Computed values

| crystal | system | method | result |
|---|---|---|---|
| Co(CO)₃(NO) adsorbed on the Si-terminated (111) face of CoSi₂ after preadsorption of 2.7 N(CH₃)₂ species per nm² | 1.12 nm² surface supercell | rev-vdW-DF2 | net charge of the adsorbed species by Bader analysis -0.15 e; adsorption-induced work function shift Δφ 0.33 eV; highest harmonic wavenumber of the adsorbate 2044 1/cm |
| CHCHCH on the Ni/Si-terminated NiSi(010) surface (b < a < c setting) | - | rev-vdW-DF2 | net charge of the adsorbed species by Bader analysis -1.87 e; work function change upon adsorption at one adsorbate per 1.16 nm² -0.41 eV; highest harmonic wavenumber of the adsorbate 3014 1/cm |